Calculated properties

[r2SCAN] hafnium germanate (HfGeO4) (I-4m2): mean electron effective mass = 0.51 m_e
[HSE06] brownmillerite-type dicalcium aluminate: mean electron effective mass = 0.46 m_e
[PBEsol] BWO (Bi2WO6) (Aea2), under biaxial strain of -2% in the (100) plane (remark: doubtful): mean electron effective mass = 1.31 m_e
[PBEsol] K2AgAuTe2 (C2/m): mean electron effective mass = 0.34 m_e
[SG4] C4H9N5 (C2/c), ε_biax = -1.5% in the (001) plane, all other strains zero: mean electron effective mass = 4.42 m_e
[r2SCAN+D3(BJ)] C4H10N4O2 (P-1) (remark: doubtful: the cell isn't fully relaxed): mean electron effective mass = 1.18 m_e
[LAK] Sn2Te5 (C2/m): mean electron effective mass = 0.19 m_e
[BLYP+D3(BJ)] Mg2SnSiAs4 (I-4), ε_biax = +2% in the (100) plane, all other strains zero: mean electron effective mass = 0.08 m_e
[r2SCAN] AuAlO2 (Pna21): mean electron effective mass = 0.98 m_e
[r2SCAN] cubic double perovskite Sr2WCdO6 (Fm-3m): mean electron effective mass = 2.13 m_e
[HISS] HgCoC4N4Se4 (I-4), under biaxial strain of +1.6% in the (001) plane: mean electron effective mass = 6.67 m_e
[PBEsol+D3(BJ)] CaSnO3 (R-3): mean electron effective mass = 0.36 m_e